tetragonal LaPtSb<sub>2</sub> (P4/nmm) by DFT (r2SCAN) → mean atomic volume 26.1 Å³ per atom
cubic urania by hybrid DFT (HSE06) → calculated band-gap energy 2.43 eV [expt.: band gap = 1.87 eV (approximate value)]
monoclinic V<sub>2</sub>OCl<sub>6</sub> (C2/m) by r²SCAN+U+rVV10 → density ρ 2.88 g cm⁻³, E<sub>hull</sub> (compound itself excluded from the hull) 17 meV/atom
triclinic LaWO<sub>4</sub>Br (P-1) by DFT (r2SCAN) → mean atomic volume 20.1 Å³ per atom
cubic KZrVF<sub>6</sub> (F-43m) by r²SCAN+U → mean atomic volume 16.3 Å³ per atom
CdSnSeBr2 (Cmcm), gap: G0W0, wavelength: 589, thickness: 500 by r²SCAN+rVV10 → calculated Kane energy at the minimum direct band gap 0.10 eV
CaLu2O4 (Cmcm) by hybrid DFT (HSE06) → enthalpy of formation -3.43 eV per atom
NaBO2 (R-3c) by r²SCAN+rVV10 → enthalpy of formation -2.46 eV per atom [expt.: formation enthalpy = -1958.1 kJ/mol for Na2B2O4, or -2.5368 eV/atom (298 K)]
Hg2As3Br (C2/c) by hybrid DFT (HSE06) → calculated smallest direct gap 1.82 eV
orthorhombic ScW<sub>3</sub>OsB<sub>5</sub> (Cmcm), NSP calculation by DFT (r2SCAN) → calculated band-gap energy 0.00 eV
cubic RbAgF<sub>2</sub> (Pa-3) by DFT (r2SCAN) → enthalpy of formation -1.92 eV per atom
monoclinic NaLaTiReO<sub>6</sub> (P2<sub>1</sub>) by DFT (r2SCAN) → mean atomic volume 11.9 Å³ per atom
ThAl2C (P63/mmc) by DFT (PBE) → net spin moment 0.00 μ_B/atom
K2SrP6 (P6/mmm) by LAK → net spin moment 0.00 μ_B/atom
rhombohedral Gd<sub>4</sub>Co<sub>3</sub>Al<sub>5</sub> (R-3m) by DFT (r2SCAN) → largest local moment 7.38 Bohr magnetons, net magnetization 0.00 T, abs(P(E<sub>F</sub>)) 0.0 %
tetragonal LuUCN (P4/mmm) by DFT (r2SCAN) → net spin moment 0.00 μ_B/atom
orthorhombic MoI<sub>3</sub> (molybdenum triiodide) (Pmmn) by r²SCAN+D4 → enthalpy of formation -0.39 eV per atom [expt.: MoI3 (phase not stated): formation enthalpy = -0.293 eV/atom]
tetragonal Th<sub>2</sub>Bi (P4/nmm) by r²SCAN+rVV10 → enthalpy of formation -0.42 eV per atom
orthorhombic ZrNiGe (Pnma) by DFT (PBE) → net spin moment 0.00 μ_B/atom
monoclinic Sr<sub>2</sub>Ir<sub>2</sub>GeAs (P2<sub>1</sub>) by DFT (r2SCAN) → density ρ 8.28 g cm⁻³, E<sub>hull</sub> (compound itself excluded from the hull) 80 meV/atom, E<sub>coh</sub> 4.87 eV per atom, D(E<sub>F</sub>) 0.54 per eV per atom
orthorhombic NbOF<sub>3</sub> (niobium oxytrifluoride) (Cmcm) by r²SCAN+rVV10 → mean atomic volume 12.8 Å³ per atom
orthorhombic BaAg<sub>2</sub>SiSe<sub>4</sub> (I222) by DFT (r2SCAN) → electronic contribution to the dielectric constant from r2SCAN 6.61
orthorhombic KNb<sub>3</sub>O<sub>4</sub>N<sub>2</sub> (Amm2) by r²SCAN+rVV10 → density ρ 4.33 g cm⁻³, E<sub>hull</sub> (compound itself excluded from the hull) 453 meV/atom, E<sub>coh</sub> 6.08 eV per atom
KRhIrSb2 (P4/nmm) by DFT (r2SCAN) → net spin moment 0.00 μ_B/atom
rhombohedral KRh<sub>3</sub>PbS<sub>2</sub> (R-3m) by DFT (r2SCAN) → calculated band-gap energy 0.00 eV
tetragonal Ca<sub>2</sub>YF<sub>7</sub> (I4/mmm) by hybrid DFT (HSE06) → calculated band-gap energy 7.46 eV
cubic KBa<sub>2</sub>BrO<sub>6</sub> (Fm-3m) by hybrid DFT (HSE06) → calculated smallest direct gap 3.56 eV
orthorhombic KCoMnF<sub>7</sub> (Imma) by r²SCAN+U → maximum spin polarization of the current over all directions 0.0 %, largest altermagnetic band splitting 0.00 eV, average altermagnetic spin splitting 0.000 eV, energy of the lowest non-altermagnetic order relative to the lowest altermagnetic order -13.3 meV per magnetic atom
orthorhombic LiFeO<sub>2</sub> (lithium iron(III) oxide) (Pnma) by r²SCAN+U → mean atomic volume 9.0 Å³ per atom
orthorhombic Mn<sub>2</sub>OCl<sub>2</sub> (Fddd) by r²SCAN+U → calculated band-gap energy 2.90 eV
trigonal Cs<sub>3</sub>Co<sub>2</sub>Cl<sub>9</sub> (P-3m1) by r²SCAN+U+rVV10 → net spin moment 0.29 μ_B/atom
trigonal CaMgZnN<sub>2</sub> (P3m1) by hybrid DFT (HSE06) → net spin moment 0.00 μ_B/atom